First-principles data

Compound; Symmetry; System; Functional; Maximum distance from Fe to its first-shell neighbors [Å]; Average Poisson strain [%]
Fe5Ni; C2/m; -1.2% uniaxial strain along [010]; DFT (PBEsol); 2.445; 0.528